formula; space group; case; functional; remark; result
Ag1 Ga1 Mg1 Pt1; F-43m, No. 216; Mg-site Cd, site fraction 1/8; HISS; doubtful; N(E) within ~0.4 eV of EF 0.267 states/eV per atom
C1 Ge3 Y5; P63/mcm, No. 193; -; HISS; -; N(E) within ~0.4 eV of EF 0.384 states/eV per atom
Mo2 S8 W1 Zr1; P3m1, No. 156; neutral vacant S site (site 8 of 8), 36-site supercell; HSE06; -; N(E) within ~0.4 eV of EF 0.141 states/eV per atom
F6 Na1 Pd1 Tl2; I4/mmm, No. 139; neutral Pd interstitial, 30-site supercell; HSE06; -; N(E) within ~0.4 eV of EF 0.183 states/eV per atom
B2 Ca1 Co2 N1; I4/mmm, No. 139; N-site P, site fraction 1/5; HSEsol; -; "N(E) within ~0.4 eV of EF 0.168 states/eV per atom; electron spin polarization in an energy window around EF -24.23 %; net μ_spin per cell 4.517 μB; maximum site-projected spin moment 1.478 μB"
Ni1 Si4 Zr4; C2/m, No. 12; -; HSE06; doubtful: the average over energy may be far from the value at the Fermi level itself, and can even change the other way; N(E) within ~0.4 eV of EF 0.377 states/eV per atom
C1 Co1 Mg1 Y2; P4/mmm, No. 123; Co-site Pd, x_Pd = 25%; HISS; -; N(E) within ~0.4 eV of EF 0.421 states/eV per atom
As2 Ni4 Y1; P42/mnm, No. 136; neutral vacant Y site, 28-site supercell; HSE06; -; N(E) within ~0.4 eV of EF 0.516 states/eV per atom
Al6 Fe1; Cmcm, No. 63; -; SCAN+rVV10; -; N(E) within ~0.4 eV of EF 0.316 states/eV per atom
RhPtNiGa; F-43m; Cu substituting for Pt, 1 in 8; PBEsol; -; "N(E) within ~0.4 eV of EF 1.133 states/eV per atom; electron spin polarization in an energy window around EF -34.17 %; net μ_spin per cell 5.816 μB; maximum site-projected spin moment 0.511 μB"
Ge4 Rh6 Zr1; P-6m2, No. 187; Ge-site Sn (6-fold site), x_Sn = 8.33%; optB88-vdW; -; N(E) within ~0.4 eV of EF 0.486 states/eV per atom
Rh3Cu5; R-3m; neutral Rh vacancy, 32-atom cell; r2SCAN; -; N(E) within ~0.4 eV of EF 0.833 states/eV per atom